## La2Zn2AsSbO2 (space group P4mm), under biaxial strain of +1.6% in the (001) plane
AM05 results
volume: 19.9 Å³ per atom

## Ba2Ca2SiGeSe8 (space group Pm)
GAM results
volume: 30.7 Å³ per atom

## HgCu3S3Te (space group R3m)
DFT-r2SCAN results
volume: 20.5 Å³ per atom

## In4Al2As3Sb3 (space group P3m1)
rev-vdW-DF2 results
volume: 30.9 Å³ per atom

## beta-CoAl
EAM (force field) results
volume: 13.1 Å³ per atom

## La3In2Si (space group P-3m1)
r2SCAN+SOC results
volume: 28.9 Å³ per atom

## Al4Pt2GaSi (space group P-6m2)
HISS results
volume: 15.7 Å³ per atom

## CaPtPb2O6 (space group Cmmm)
MS-B86bl results
volume: 14.7 Å³ per atom